Task: estimate the r2SCAN result for an O atom (bonded to 1 In and 2 Zn; 2.92 Å from the defect) at interstitial H (charge -1; as H on metal; nearest metals Ga at 1.6 Å, In at 2.2 Å, Zn at 3.5 Å, Zn at 3.8 Å and In at 4.0 Å) in low-density amorphous InGaZnO₄ (4.75 g/cm³) (remark: such values missed their lab check; a learned potential made the glass; usually not the lowest form at this charge).
Answer: ¹⁷O quadrupolar coupling constant C_Q 3.01 MHz and ηQ 0.71